First-principles data

According to DFT (r2SCAN), cubic Ga3AlP4 in P-43m has an electron effective mass of 0.39 m_e.
According to DFT (r2SCAN), cubic KSrB12 in Fm-3m has an imaginary dielectric function ε2 (interband only) at 0.5 eV of 13, an imaginary dielectric function ε2 (interband only) at 0.75 eV of 11, an imaginary dielectric function ε2 (interband only) at 1 eV of 3.7, an imaginary dielectric function ε2 (interband only) at 1.25 eV of 1.8, an imaginary dielectric function ε2 (interband only) at 1.5 eV of 1.0 and an imaginary dielectric function ε2 (interband only) at 2 eV of 0.21.